First-principles data

DFT (r2SCAN) predicts that substitutional P on the Se site (P_Se) (next to 1 Cd and 3 Mg) in Cd1 Mg1 Se3 Zn1 (space group P3m1) (1 out of 12) has a lattice constant a of 4.148 Å, a unit-cell parameter c of 10.35 Å, a mean dopant–neighbour distance over the 4 closest atoms of 2.498 Å and an atomic volume change ΔΩ/Ω0 of -0.740 %.
DFT (r2SCAN) gives Ag2 S4 Si1 Zn1 (space group Pc) a lattice constant a of 6.427 Å, a b-axis length of 6.553 Å and a unit-cell parameter c of 10.16 Å.
DFT (r2SCAN) predicts that substitutional Ba on the Cs site (Ba_Cs) in Ag1 Cl3 Cs1 (space group I4/mmm) (1 out of 6) has a lattice constant a of 7.277 Å, a unit-cell parameter c of 10.30 Å and an atomic volume change ΔΩ/Ω0 of -1.702 %.
DFT (r2SCAN) gives Cl4 Os1 Sc4 (space group C2/c) a lattice constant a of 11.41 Å, a b-axis length of 11.27 Å, a unit-cell parameter c of 6.149 Å, a density of 4.299 g/cm³, a mean nearest-neighbor separation of 2.686 Å and a conventional unit-cell parameter β of 90.75 deg.
DFT (r2SCAN) gives substitutional Ru on the Fe site (Ru_Fe) in Co5 Fe1 (space group P-62m) (1 out of 6) a lattice constant a of 4.296 Å, a unit-cell parameter c of 4.096 Å, a mean dopant–neighbour distance over the 12 closest atoms of 2.520 Å and an atomic volume change ΔΩ/Ω0 of 1.095 %.
DFT (r2SCAN) gives substitutional Pb on the Ge site (Pb_Ge) in Co7 Ge6 Hf4 (space group Im-3m) (1 out of 12) a lattice constant a of 7.833 Å, a mean dopant–neighbour distance over the 5 closest atoms of 2.598 Å and an atomic volume change ΔΩ/Ω0 of 2.101 %.
DFT (r2SCAN) predicts that substitutional Ge on the Si site (Ge_Si) (site 5 of 5) in Si10 Ta1 W4 (space group I4/mmm) (10% Ge substitution) has a lattice constant a of 3.230 Å, a unit-cell parameter c of 39.61 Å, a mean dopant–neighbour distance over the 10 closest atoms of 2.699 Å and an atomic volume change ΔΩ/Ω0 of 1.154 %.
hybrid DFT (HSE06) gives Ba3Ti2O7 (space group I4/mmm) a lattice constant a of 3.990 Å, a unit-cell parameter c of 21.29 Å, a density of 6.071 g/cm³, a mean nearest-neighbor separation of 2.168 Å and an average distance between Ba and its 9 nearest neighbours of 2.800 Å.